Calculated properties

rhombohedral YOF (R-3m), Rh on Y's site by r2SCAN (remark: the spin is unsure) => Rh site-projected magnetic moment inside the PAW augmentation sphere, defect charge -3 0.89 μ_B